HSE12s run on Cu2MoSe4 [I-42m], sheet, 2 layers finished: calculated energy band gap = 1.6 eV